BaScAgTeSe2 [Cmc21]
functional: r²SCAN
low-frequency dielectric constant: 22

La3NOS2 [C2/m], +0.75% shear strain between [100] and [010]
functional: r²SCAN
low-frequency dielectric constant: 18

Ca3PBr3 [Pm-3m], uniaxial [001] strain of -0.5%
functional: r²SCAN
low-frequency dielectric constant: 10

BaHfP2O8 [C2/m]
functional: r²SCAN
low-frequency dielectric constant: 12

K2HSBr [P21/m]
functional: r²SCAN
low-frequency dielectric constant: 5

Ba2LuPO6 [Fm-3m], biaxially strained by +1.6% in the (001) plane, cell otherwise fixed
functional: GGA-PBEsol
low-frequency dielectric constant: 25

Sc3GaO6 [R-3]
functional: r²SCAN
low-frequency dielectric constant: 14

Sr4Sb2O [I4mm], -1.2% biaxial strain in the (001) plane
functional: GGA-PBEsol
remark: doubtful
low-frequency dielectric constant: 20